Formula & Space group & Case & Theory & V/N [Å3/atom] \\
\hline
GaSc$_{2}$N$_{3}$ & #63 & biaxially strained by -1.5% in the (100) plane & PBEsol & 12.3 \\